## diamond cubic elemental silicon, interstitial Hf, μ_tot(q = +1) = 3 μB, μ_tot(q = 0) = 2 μB
HISS results
remark: the spin is unsure; such values missed their lab check
lattice relaxation energy in charge state +1, starting from the relaxed structure of charge state 0: 0.06 eV
Huang-Rhys parameter for charge state +1, from the relaxed geometry of charge state 0: 2.3
ħΩ (charge +1, +1/0 configuration coordinate): 29 meV
lattice relaxation energy in charge state 0, starting from the relaxed structure of charge state +1: 0.06 eV
Huang-Rhys parameter for charge state 0, from the relaxed geometry of charge state +1: 2.0
ħΩ (charge 0, +1/0 configuration coordinate): 29 meV

## alpha-aluminium oxide in No. 167, interstitial C, M_tot = 1 μ_B at q = +1, M_tot = 0 μ_B at q = 0, metastable state at q = 0
r2SCAN results
remark: one charge is never the lowest (negative U); such values missed their lab check
lattice relaxation energy in charge state +1, starting from the relaxed structure of charge state 0: 1.98 eV
lattice relaxation energy in charge state 0, starting from the relaxed structure of charge state +1: 3.02 eV

## cubic indium sesquioxide, O vacancy, μ_tot(q = +2) = 0 μB, μ_tot(q = +1) = 1 μB
DD-r²SCAN results
remark: such values missed their lab check
lattice relaxation energy in charge state +2, starting from the relaxed structure of charge state +1: 0.73 eV
Huang-Rhys parameter for charge state +2, from the relaxed geometry of charge state +1: 24
ħΩ (charge +2, +2/+1 configuration coordinate): 24 meV
ħΩ (charge +1, +2/+1 configuration coordinate): 20 meV

## alpha-quartz silicon dioxide, complex formed by Mg on the Si site and interstitial H, M_tot = 0 μ_B at q = +1, M_tot = 1 μ_B at q = 0, metastable state at q = 0
DD-r²SCAN results
remark: it has rearranged away from the named sites; a lower electronic state was found; such values missed their lab check
lattice relaxation energy in charge state +1, starting from the relaxed structure of charge state 0: 4.11 eV
lattice relaxation energy in charge state 0, starting from the relaxed structure of charge state +1: 5.61 eV

## indium gallium zinc oxide in No. 10, complex formed by Mg on the Zn site and the O vacancy, ordered-cation model, O site with local environment In×3, Zn×1, mean 2.12 Å, N↑ − N↓ equivalent to 0 μB at q = +2 and 1 μB at q = +1
HSE06 results
remark: one charge is never the lowest (negative U); the pair isn't bound at some charges; from an extrapolated curve; such values missed their lab check
lattice relaxation energy in charge state +1, starting from the relaxed structure of charge state +2: 0.88 eV
Huang-Rhys parameter for charge state +1, from the relaxed geometry of charge state +2: 43

## wurtzite gallium(III) nitride, Cr on the Ga site, μ_tot(q = +1) = 2 μB, μ_tot(q = 0) = 3 μB
HISS results
remark: such values missed their lab check
lattice relaxation energy in charge state +1, starting from the relaxed structure of charge state 0: 0.84 eV
Huang-Rhys parameter for charge state +1, from the relaxed geometry of charge state 0: 13
ħΩ (charge +1, +1/0 configuration coordinate): 60 meV
lattice relaxation energy in charge state 0, starting from the relaxed structure of charge state +1: 0.89 eV
Huang-Rhys parameter for charge state 0, from the relaxed geometry of charge state +1: 15
ħΩ (charge 0, +1/0 configuration coordinate): 58 meV

## monoclinic hafnium dioxide in No. 14, Ir on the Hf site, μ_tot(q = +1) = 0 μB, μ_tot(q = 0) = 1 μB
r2SCAN results
remark: the spin is unsure; a lower electronic state was found; such values missed their lab check
lattice relaxation energy in charge state +1, starting from the relaxed structure of charge state 0: 1.16 eV
Huang-Rhys parameter for charge state +1, from the relaxed geometry of charge state 0: 29
ħΩ (charge +1, +1/0 configuration coordinate): 34 meV
lattice relaxation energy in charge state 0, starting from the relaxed structure of charge state +1: 1.28 eV
Huang-Rhys parameter for charge state 0, from the relaxed geometry of charge state +1: 47
ħΩ (charge 0, +1/0 configuration coordinate): 23 meV

## zinc-blende SiGe in F-43m, B on Ge's site next to a vacancy of Si, an ordered alloy, net spin 1 μB at charge 0 and 2 μB at charge -1
r2SCAN results
remark: the spin is unsure; such values missed their lab check
lattice relaxation energy in charge state 0, starting from the relaxed structure of charge state -1: 0.05 eV
Huang-Rhys parameter for charge state 0, from the relaxed geometry of charge state -1: 4.8
ħΩ (charge 0, 0/-1 configuration coordinate): 10 meV
lattice relaxation energy in charge state -1, starting from the relaxed structure of charge state 0: 0.09 eV
Huang-Rhys parameter for charge state -1, from the relaxed geometry of charge state 0: 7.4
ħΩ (charge -1, 0/-1 configuration coordinate): 12 meV